Computed values

r²SCAN predicts that Mg5Au (P-62m) has an unscreened Drude ħω_p of 5.78 eV, a smallest eigenvalue of the unscreened plasma frequency tensor of 5.38 eV, a lowest plasmon frequency of 11.47 eV, a −Re(ε)/Im(ε) at a wavelength of 633 nm of 1.3, a fraction of incident sunlight absorbed by an opaque specimen of 21 % and a T_lum (film thickness 10 nm) of 16 %.
r²SCAN gives Cu12GaGe3 (P4/mmm) an unscreened Drude ħω_p of 7.61 eV, a smallest eigenvalue of the unscreened plasma frequency tensor of 6.96 eV, a lowest plasmon frequency of 16.92 eV, a −Re(ε)/Im(ε) at a wavelength of 633 nm of 2.9, a fraction of incident sunlight absorbed by an opaque specimen of 21 % and a T_lum (film thickness 10 nm) of 45 %.